DFT results

Within a learned potential, on a structure that the potential relaxed and DFT didn't, hexagonal Sc6MgB10S2 (space group P-6m2) is found to have a volume of the MLFF-optimized structure without DFT optimization of 11.31 Å3/atom, a MLIP formation energy (MLIP-relaxed structure, no DFT relaxation) of -0.974 eV/atom and a MLIP energy above competing phases (MLIP-relaxed structure, no DFT relaxation) of 129 meV atom⁻¹.
Within a learned potential, on a structure that the potential relaxed and DFT didn't, tetragonal Na2CaAu2 (space group P42/mnm) is found to have a volume of the MLFF-optimized structure without DFT optimization of 24.39 Å3/atom, a MLIP formation energy (MLIP-relaxed structure, no DFT relaxation) of -0.328 eV/atom and a MLIP energy above competing phases (MLIP-relaxed structure, no DFT relaxation) of 63 meV atom⁻¹.
Within a learned potential, on a structure that the potential relaxed and DFT didn't, Ba4Sr11Ge6N10 (space group C2/m) is found to have a volume of the MLFF-optimized structure without DFT optimization of 23.99 Å3/atom, a MLIP formation energy (MLIP-relaxed structure, no DFT relaxation) of -0.628 eV/atom and a MLIP energy above competing phases (MLIP-relaxed structure, no DFT relaxation) of 92 meV atom⁻¹.
orthorhombic Ag2PdPtS4 (space group Pbam) was studied in a learned potential, on a structure that the potential relaxed and DFT didn't, where its volume of the MLFF-optimized structure without DFT optimization equals 18.67 Å3/atom, its MLIP formation energy (MLIP-relaxed structure, no DFT relaxation) equals -0.254 eV/atom and its MLIP energy above competing phases (MLIP-relaxed structure, no DFT relaxation) equals 32 meV atom⁻¹.
hexagonal Nb2RuZn3 (space group P63/mmc) was studied in a learned potential, on a structure that the potential relaxed and DFT didn't, where its volume of the MLFF-optimized structure without DFT optimization equals 14.95 Å3/atom, its MLIP formation energy (MLIP-relaxed structure, no DFT relaxation) equals -0.125 eV/atom and its MLIP energy above competing phases (MLIP-relaxed structure, no DFT relaxation) equals 111 meV atom⁻¹.
Within a learned potential, on a structure that the potential relaxed and DFT didn't, tetragonal Pd5AlGe2 (space group I4/mcm) is found to have a volume of the MLFF-optimized structure without DFT optimization of 14.51 Å3/atom, a MLIP formation energy (MLIP-relaxed structure, no DFT relaxation) of -0.594 eV/atom and a MLIP energy above competing phases (MLIP-relaxed structure, no DFT relaxation) of 110 meV atom⁻¹.
Within a learned potential, on a structure that the potential relaxed and DFT didn't, hexagonal VWN3 (space group P63mc) is found to have a volume of the MLFF-optimized structure without DFT optimization of 10.49 Å3/atom, a MLIP formation energy (MLIP-relaxed structure, no DFT relaxation) of -0.161 eV/atom and a MLIP energy above competing phases (MLIP-relaxed structure, no DFT relaxation) of 510 meV atom⁻¹.
Within a learned potential, on a structure that the potential relaxed and DFT didn't, Zr2TiS3Br3 (space group Pmmn) is found to have a volume of the MLFF-optimized structure without DFT optimization of 22.99 Å3/atom, a MLIP formation energy (MLIP-relaxed structure, no DFT relaxation) of -1.638 eV/atom and a MLIP energy above competing phases (MLIP-relaxed structure, no DFT relaxation) of 31 meV atom⁻¹.
Within a learned potential, on a structure that the potential relaxed and DFT didn't, triclinic Pd3RhO7 (space group P-1) is found to have a volume of the MLFF-optimized structure without DFT optimization of 10.67 Å3/atom, a MLIP formation energy (MLIP-relaxed structure, no DFT relaxation) of -0.440 eV/atom and a MLIP energy above competing phases (MLIP-relaxed structure, no DFT relaxation) of 123 meV atom⁻¹.
Sc2VN3 (space group P63/mmc) was studied in a learned potential, on a structure that the potential relaxed and DFT didn't, where its volume of the MLFF-optimized structure without DFT optimization equals 10.17 Å3/atom, its MLIP formation energy (MLIP-relaxed structure, no DFT relaxation) equals -1.750 eV/atom and its MLIP energy above competing phases (MLIP-relaxed structure, no DFT relaxation) equals 66 meV atom⁻¹.
Within a learned potential, on a structure that the potential relaxed and DFT didn't, trigonal Li6BiTe2 (space group P-3m1) is found to have a volume of the MLFF-optimized structure without DFT optimization of 23.01 Å3/atom, a MLIP formation energy (MLIP-relaxed structure, no DFT relaxation) of -0.941 eV/atom and a MLIP energy above competing phases (MLIP-relaxed structure, no DFT relaxation) of 60 meV atom⁻¹.
Within a learned potential, on a structure that the potential relaxed and DFT didn't, monoclinic NbMo6N4 (space group C2/m) is found to have a volume of the MLFF-optimized structure without DFT optimization of 11.65 Å3/atom, a MLIP formation energy (MLIP-relaxed structure, no DFT relaxation) of -0.422 eV/atom and a MLIP energy above competing phases (MLIP-relaxed structure, no DFT relaxation) of 60 meV atom⁻¹.